First-principles data

## AgCrTe2 (space group R3m), +3% biaxial strain in the (0001) plane, other dimensions held
DFT-PBE results
maximum atom-resolved spin moment: 3.150 μ_B
strain energy: 14.09 meV atom⁻¹
avg. in-plane stress (+ = tension): 2.643 GPa

## BC2N (space group Pmm2, no. 25), (100) biaxial strain, ε = -0.75%
DFT-PBE results
minimum optical phonon frequency ω_min at the Γ point (imaginary modes negative): 702.4 1/cm
ε∞ (isotropic average): 5.721

## MgCdZn2O4 (space group Amm2), +1.6% uniaxial strain along [010]
PET-OMat-S (machine-learned potential) results
strain energy: 1.086 meV atom⁻¹
uniaxial stress (+ tensile, − compressive): 1.553 GPa

## TaW2 intermetallic (space group I4/mmm, no. 139)
DFT-PBE results
mean atomic volume: 16.7 Å^3/atom

## Rb2SeCl3I3 (space group R3m, no. 160), pressure: 4 GPa
PBE+D3(BJ) results
remark: doubtful
me*: 0.24 m_0

## RuCoNi2Si8 (space group R3m)
DFT-r2SCAN results
DOS near EF (about ±0.4 eV): 0.245 states/eV per atom

## TaWCO (space group P3m1, no. 156)
DFT-PBE results
mean atomic volume: 12.9 Å^3/atom

## Si4C (space group Imma, no. 74)
DFT-PBEsol results
DOS near EF (about ±0.2 eV): 0.137 states/eV per atom

## wurtzite aluminum antimonide, (0001) biaxial strain, ε = +2.25%
DFT (LDA) results
me*: 0.14 m_0
experiment: unstrained AlSb (zincblende, F-43m): electron mass 0.39 m_e (X minimum)

## K4HI3 (space group P4/mmm)
PBE+D3 results
shear modulus (VRH average): 5.85 GPa
modulus of elasticity (Hill average): 15.05 GPa
stiffness matrix element C11: 18.33 GPa
stiffness matrix element C12: 10.94 GPa
stiffness matrix element C13: 3.88 GPa

## Ti3Sn intermetallic (space group Pm-3m, no. 221)
DFT (LDA) results
DOS near EF (about ±0.2 eV): 1.454 states/eV per atom
average Fermi velocity: 1.862 10⁵ m/s

## HfZrSn3S5Se5 (space group P3m1, no. 156)
PBE+D3(BJ) results
unit-cell edge length a: 3.721 angstrom
c-axis lattice parameter: 29.58 angstrom
crystal density: 5.530 g cm⁻³
average distance from each atom to its closest neighbor: 2.625 angstrom